Simulation summary

crystal & space group & case & functional & remark & result \\
\hline
Sr2Ag & I4/mcm & (101) surface, 13.2 Å film & HSE06 & doubtful: it includes the strain energy of another functional's geometry & surface energy per unit area 0.41 J m-2 \\
Mg$_{2}$GeSiN$_{4}$ & I$\bar{4}$ & - & r²SCAN & - & computed E$_{gap}$ 4.03 eV \\
CdK$_{2}$Cs$_{2}$P$_{2}$ & R$\bar{3}$m & - & GGA-PBEsol & - & CBM effective mass 0.30 m_e \\
PdNi4In & F-43m & Pb substituting for In, 1 in 4 & GGA-PBEsol & - & density of states N(E) averaged over approximately E$_{F}$ ± 0.4 eV 1.188 states/eV per atom \\
AlPt$_{4}$Sc$_{2}$Si$_{3}$ & P$\bar{4}$m2 & Si-site In (In$_{Si}$) (8-fold site), 1 in every 12 substituted & r2SCAN+SOC & - & substitution energy 0.98 eV \\
Zn$_{2}$PdF$_{6}$ & P$\bar{3}$1m & neutral Pd self-interstitial (Pd$_{i}$), 27-atom host supercell, chemical potentials taken from the elemental phases & GGA-PBEsol & doubtful: a missing or small moment may come from starting with too little spin, or none & E$_{form}$ 1.89 eV \\
V3Co & Pm-3n & Ge substituting for Co, 1 in 8 & r2SCAN-L & - & density of states N(E) averaged over approximately E$_{F}$ ± 0.4 eV 1.055 states/eV per atom \\
In$_{7}$As$_{2}$Sb$_{5}$ & P1 & In-site Sn (Sn$_{In}$) (site 1 of 7), 1 in every 14 substituted & r²SCAN & doubtful & substitution energy 0.82 eV \\
Rh$_{5}$W$_{3}$ & Amm2 & neutral Rh vacancy (V$_{Rh}$) (site 2 of 3), in the tungsten-rich limit, using a cell of 32 atoms & PET-OMat-S (machine-learned potential) & - & E$_{form}$ 2.65 eV \\
PdIn & Pm-3m & Al substituting for Pd, 1 in 16 & HSE06 & doubtful & substitution energy 2.09 eV \\
B2 TiCo & Pm-3m & - & LDA & - & density of states N(E) averaged over approximately E$_{F}$ ± 0.4 eV 1.374 states/eV per atom; largest single-site spin moment (m$_{max}$) 0.000 μB \\
FeCr$_{4}$Nb$_{5}$(110) surface & P4/mmm & 4.3 Å slab & r2SCAN+rVV10 & - & WF 4.47 eV \\